| Compound | Case | Functional | Result |
|---|---|---|---|
| first transition state in the aqueous cleavage of the Si-C bond of SiF3-CH2OH (a cluster model of a low-k film, as made or after a plasma) by acid hydrolysis with H3O⁺ | 3 further explicit waters, etchant at 1 mol/L, associative path; at this point: Si-O forms and 2 H transfers | B3LYP-D4/C-PCM | length of the Si–C bond to the leaving group 1.894 angstrom; imaginary-mode frequency ν<sub>i</sub> (magnitude) 826 1/cm; forming Si–O bond distance 1.919 angstrom; entering group–reaction centre–leaving group angle 86 degrees |
| SiH<sub>2</sub>(CH<sub>3</sub>)(N(CH<sub>3</sub>)<sub>2</sub>) + Al(CH<sub>3</sub>)<sub>3</sub> → SiH(CH<sub>3</sub>)<sub>2</sub>(N(CH<sub>3</sub>)<sub>2</sub>) + AlH(CH<sub>3</sub>)<sub>2</sub> (gas phase, ligand exchange) | - | ωB97X-D3(BJ) | interatomic distance R(Si-C) of the newly created bond in the first product 1.88 angstrom; Mayer bond order between the newly bonded Si and C atoms in the first product 1.12; charge on Si in the first product from Hirshfeld population analysis 0.39 e; length of the new aluminum–hydrogen bond in the second reaction product 1.59 angstrom; MBO of the newly formed Al–H bond in product 2 0.94; Hirshfeld charge on Al in the second product 0.55 e |
| the transition state of the gas-phase ligand exchange Pt(CH2CHCH2)2 + SiCl(CH3)3 → Pt(CH2CHCH2)Cl + Si(CH2CHCH2)(CH3)3 | singlet path, step 2 of 2 | ωB97X-D3(BJ) | Si–C separation for the bond created by the reaction 2.03 angstrom; Si-C MBO (bond formed on reaction) 0.85 |
| the transition state of the gas-phase ligand exchange SiH(CH2CH3)2(CH3) + Zn(C2H5)2 → SiH(CH2CH3)3 + Zn(C2H5)(CH3) | singlet path | ωB97X-D3(BJ) | interatomic distance R(Si-C) of the cleaving bond 2.15 angstrom; bond order (Mayer) of the Si–C bond undergoing cleavage 0.64; interatomic distance R(Zn-C) of the cleaving bond 2.13 angstrom; bond order (Mayer) of the Zn–C bond undergoing cleavage 0.51; forming Si–C bond length 2.20 angstrom; Mayer bond order of the developing silicon–carbon bond 0.58 |
| transition state of the gas-phase ligand exchange Ni(CH2CHCH2)Cp + SiCl4 → NiCpCl + SiCl3CH2CHCH2 | along the triplet reaction coordinate | ωB97X-D3(BJ) | forming Si–C bond length 2.63 angstrom; Mayer bond order of the developing silicon–carbon bond 0.34 |
| the intermediate in the aqueous cleavage of the Si-C bond of Si(OH)3-CF3 (a cluster model of a low-k film, as made or after a plasma) by F⁻ | 3 further explicit waters, etchant at 1 mol/L, associative path; at this point: adduct | B3LYP-D4/C-PCM | length of the Si–C bond to the leaving group 1.997 angstrom; new Si–F bond length 1.728 angstrom; angle between the newly formed bond and the leaving-group bond 180 degrees |